Calculated properties

Task: estimate the r2SCAN meta-GGA result for a Zn atom (bonded to 4 O; 3.31 Å from the defect) at an O vacancy (charge +2; the missing O was bonded to 2 In and 2 Ga; nearest metals Ga at 2.2 Å, In at 2.3 Å, Ga at 2.3 Å, In at 2.7 Å and Zn at 3.0 Å) in amorphous InGaZnO4 (remark: not checked against measurements; a learned potential made the glass; includes a lasting rearrangement of the glass; without the cell's charged background, about 0.2 eV higher per unit of positive charge; with the core hole its sign may differ).
Answer: initial-state Zn 1s binding-energy shift (relative to its element's mean in the defect-free film) 0.56 eV and initial-state Zn 1s binding-energy shift (relative to the same atom without the defect) 0.12 eV